reactant complex of the gas-phase ligand exchange Ti(N(CH3)2)4 + Al(CH3)2Cl → Ti(N(CH3)2)3Cl + Al(N(CH3)2)(CH3)2, multiplicity = 1; ωB97X-D3(BJ); distance between the Al and N atoms that become bonded in the reaction 1.97 angstrom; Mayer bond order of the Al–N bond formed in the reaction 0.51